Calculated properties

monoclinic HfO2 (P21/c), W on Hf's site next to a vacancy of Hf, net spin 1 μB at charge -1 and 0 μB at charge -2; r2SCAN (remark: one charge is never the lowest (negative U); the host also self-traps holes; from an extrapolated curve; such barriers missed their lab check, and real ones can be far lower); hole capture barrier E_b (classical, CCD, initial charge state q = -2) 0.04 eV; ΔE_b for h⁺ capture (Marcus), initial charge state -2 0.06 eV
rutile titanium dioxide, Tc-on-Ti substitution, N↑ − N↓ equivalent to 3 μB at q = 0 and 2 μB at q = -1; r2SCAN (remark: one charge would lose its carrier to a band; depends on the cell's size; from an extrapolated curve; such barriers missed their lab check, and real ones can be far lower); classical electron capture barrier at charge 0 from the configuration coordinate diagram 0.16 eV; Marcus barrier height for electron trapping at the defect with charge 0 0.17 eV
c-silicon, pair made of substitutional C and interstitial Cl, N↑ − N↓ equivalent to 1 μB at q = 0 and 0 μB at q = -1, higher-lying local minimum at q = 0; HSE06 (remark: it has rearranged away from the named sites; such barriers missed their lab check, and real ones can be far lower); classical electron capture barrier at charge 0 from the configuration coordinate diagram 0.02 eV; Marcus barrier height for electron trapping at the defect with charge 0 0.01 eV; ΔE_b for h⁺ capture (Marcus), initial charge state -1 0.59 eV
low quartz (silica), Tc-on-Si substitution, N↑ − N↓ equivalent to 1 μB at q = +2 and 2 μB at q = +1; HSE06 (remark: such barriers missed their lab check, and real ones can be far lower); hole capture barrier E_b (classical, CCD, initial charge state q = +1) 0.05 eV; ΔE_b for h⁺ capture (Marcus), initial charge state +1 0.05 eV
rhombohedral lanthanum aluminate, N-on-O substitution, N↑ − N↓ equivalent to 1 μB at q = +2 and 2 μB at q = +1, higher-lying local minimum at q = +1; HISS (remark: one charge is never the lowest (negative U); from an extrapolated curve; such barriers missed their lab check, and real ones can be far lower); classical electron capture barrier at charge +2 from the configuration coordinate diagram 0.08 eV; Marcus barrier height for electron trapping at the defect with charge +2 0.08 eV; ΔE_b for h⁺ capture (Marcus), initial charge state +1 2.15 eV
β-silicon nitride (P63/m), pair made of a C-on-Si substitution and a vacant N site, nitrogen site having 3 silicon neighbours, mean distance 1.74 Å, excess of spin-up over spin-down worth 1 μB at charge -2 and 0 μB at charge -3, charge -2 relaxed to a metastable form; HISS (remark: it has rearranged away from the named sites; the same atoms are lower as another defect; from an extrapolated curve; such barriers missed their lab check, and real ones can be far lower); hole capture barrier E_b (classical, CCD, initial charge state q = -3) 1.81 eV
InGaZnO4 (P2/m), N on O's site next to Si on Ga's site, with its cations ordered, on the O site with 2 Ga + 2 Zn neighbours at a mean 2.03 Å, net spin 0 μB at charge +2 and 1 μB at charge +1, in a metastable form at charge +2; HISS (remark: a lower electronic state was found; one vibration describes it poorly; such barriers missed their lab check, and real ones can be far lower); classical electron capture barrier at charge +2 from the configuration coordinate diagram 0.17 eV; hole capture barrier E_b (classical, CCD, initial charge state q = +1) 0.66 eV
β-Ga2O3 (C2/m), Ca on Ga's site next to a vacancy of Ga, on the Ga site with 4 O neighbours at a mean 1.84 Å and the Ga site with 6 O neighbours at a mean 2.00 Å, net spin 2 μB at charge 0 and 1 μB at charge -1; HISS (remark: the same atoms are lower as another defect; the host also self-traps holes; from an extrapolated curve; such barriers missed their lab check, and real ones can be far lower); hole capture barrier E_b (classical, CCD, initial charge state q = -1) 0.21 eV
w-aluminum nitride, pair made of a Ge-on-Al substitution and a vacant N site, N↑ − N↓ equivalent to 0 μB at q = 0 and 1 μB at q = -1, higher-lying local minimum at q = 0; HISS (remark: one charge is never the lowest (negative U); from an extrapolated curve; such barriers missed their lab check, and real ones can be far lower); classical electron capture barrier at charge 0 from the configuration coordinate diagram 0.07 eV
4H-SiC (P63mc), As on Si's site next to B on C's site, on the quasi-cubic site of C and the quasi-cubic site of Si, net spin 1 μB at charge +1 and 0 μB at charge 0; HSE06 (remark: the carrier changes its orbital on the way; such barriers missed their lab check, and real ones can be far lower); hole capture barrier E_b (classical, CCD, initial charge state q = 0) 0.04 eV; ΔE_b for h⁺ capture (Marcus), initial charge state 0 0.04 eV
monoclinic zirconia, As-on-O substitution, oxygen site having 3 zirconium neighbours, mean distance 2.09 Å, excess of spin-up over spin-down worth 0 μB at charge +3 and 1 μB at charge +2, charge +3 relaxed to a metastable form; HSE06 (remark: it has rearranged away from the named sites; one charge is never the lowest (negative U); such barriers missed their lab check, and real ones can be far lower); classical electron capture barrier at charge +3 from the configuration coordinate diagram 0.59 eV; Marcus barrier height for electron trapping at the defect with charge +3 0.13 eV
HZO (HfZrO4) (Pc), oxygen–zirconium divacancy, 1Hf+2Zr-coordinated O site (mean 2.11 Å), net spin polarization 0 μB in the -2 charge state and 1 μB in the -3 charge state; r2SCAN (remark: the host also self-traps holes; such barriers missed their lab check, and real ones can be far lower); hole capture barrier E_b (classical, CCD, initial charge state q = -3) 2.39 eV
sphalerite zinc selenide, antisite Se on the Zn sublattice, N↑ − N↓ equivalent to 0 μB at q = +2 and 1 μB at q = +1; HISS (remark: a lower electronic state was found; the carrier changes its orbital on the way; from an extrapolated curve; such barriers missed their lab check, and real ones can be far lower); classical electron capture barrier at charge +2 from the configuration coordinate diagram 0.57 eV
cubic Y2O3 (Ia-3), vanadium (V, which isn't a vacancy) on Y's site, on the Y site with 6 O neighbours at a mean 2.28 Å, net spin 1 μB at charge +1 and 2 μB at charge 0; HSE06 (remark: a real capture probably passes through an excited state; the host also self-traps holes; from an extrapolated curve; such barriers missed their lab check, and real ones can be far lower); hole capture barrier E_b (classical, CCD, initial charge state q = 0) 0.42 eV
wurtzite GaN (P63mc), Li on Ga's site next to Mg on Ga's site, net spin 1 μB at charge 0 and 2 μB at charge -1, in a metastable form at charge 0; DD-r²SCAN (remark: may be a broken-symmetry spin state; the carrier's state changes on the way, so the curve is extrapolated; the carrier changes its orbital on the way; from an extrapolated curve; such barriers missed their lab check, and real ones can be far lower); classical electron capture barrier at charge 0 from the configuration coordinate diagram 2.14 eV; Marcus barrier height for electron trapping at the defect with charge 0 2.03 eV
wurtzite beryllium oxide (P63mc), vacant O site, N↑ − N↓ equivalent to 0 μB at q = -2 and 1 μB at q = -3; DD-r²SCAN (remark: a lower electronic state was found; one charge is never the lowest (negative U); one vibration describes it poorly; such barriers missed their lab check, and real ones can be far lower); classical electron capture barrier at charge -2 from the configuration coordinate diagram 0.01 eV; Marcus barrier height for electron trapping at the defect with charge -2 0.01 eV